Ir(111) slab with an adatom, added Ir atom (originally bonded to 3 Ir) carrying 2 Cl, surface area of 1.59 nm² per cell by r²SCAN+rVV10 (remark: a state may be metastable) -> QTAIM charge of the Ir atom 0.34 e, overall QTAIM (Bader) charge of the ligands -0.77 e, outward displacement of the Ir atom 0.10 Å, shortest Ir–surface bond length 2.49 Å, residual coordination number of the Ir atom to the surface 3